DFT results

## a single Zr adatom at an A step (with a square microfacet) of Ru(0001)
RPBE results
remark: the same calculation in r2SCAN+rVV10 missed its lab check on barriers
hopping barrier on the upper terrace: 0.305 eV
hopping barrier along the step's foot: 0.535 eV
barrier for descending the step by a hop, from its upper edge: 0.627 eV
Ehrlich-Schwoebel barrier by a hop (descent saddle less terrace saddle): 0.755 eV
barrier for descending the step by exchange, from its upper edge: 0.353 eV
Ehrlich-Schwoebel barrier by exchange (descent saddle less terrace saddle): 0.480 eV

## W/Ir(111) (single adatom, B step, triangular microfacet)
DFT (PBEsol) results
remark: the same calculation in r2SCAN+rVV10 missed its lab check on barriers; the adatom is metastable, as it's lower once it enters or rearranges the surface
hopping barrier on the upper terrace: 0.662 eV
hopping barrier along the step's foot: 1.062 eV
barrier for descending the step by a hop, from its upper edge: 0.662 eV
Ehrlich-Schwoebel barrier by a hop (descent saddle less terrace saddle): 0.299 eV
barrier for descending the step by exchange, from its upper edge: 0.380 eV
Ehrlich-Schwoebel barrier by exchange (descent saddle less terrace saddle): 0.018 eV